Simulation summary

When In4GeBi2Te (I-42m, tetragonal) (on the lattice of In4GeSb2Te) is calculated with PBEsol, the C44 is 20.08 GPa, the Poisson's ratio (Hill) is 0.350, the isotropic aggregate VP is 3.207 km/s, the S-wave velocity of the polycrystalline material is 1.541 km/s and the Debye temperature (elastic) is 160.1 K.

We ran r2SCAN on AlGaV2O8 (Cm, monoclinic) (on the lattice of AlGaNb2O8) (remark: doubtful: two programs disagree under PBEsol) and found that its orientationally averaged effective hole mass (harmonic average) is 2.717 m_e.

When Cd2Ru3O8 (C2/m, monoclinic) is calculated with PBEsol (remark: without LO-TO splitting), the highest Γ-point phonon frequency is 712 cm-1.

When ScIrRuB2 (I-4m2, tetragonal) is calculated with MACE-MPA-0 (machine-learned potential), the C44 is 80.63 GPa, the Poisson's ratio (Hill) is 0.294, the isotropic aggregate VP is 5.479 km/s, the S-wave velocity of the polycrystalline material is 2.958 km/s and the Debye temperature (elastic) is 426.8 K.